Measurements on SiO2 (P41212) find a formation enthalpy of -909 kJ/mol (α-cristobalite, 298 K). RPBE predicts that low cristobalite (silica) (remark: doubtful: it includes the strain energy of another functional's geometry) has a formation energy from the elements of -2.7 eV atom⁻¹.

CHGNet 0.3.0 (machine-learned potential) gives orthorhombic lanthanum lutetium oxide a V/N of 15 Å3/atom.

DFT (r2SCAN) predicts that MoSiC2 (P3m1) has a formation energy from the elements of 0.1 eV atom⁻¹.

AM05 gives MgBi2HfO6 (R3) (on the lattice of MgBi2TiO6) (remark: doubtful) a hole eff. mass (directional harmonic avg.) of 2.079 m_0.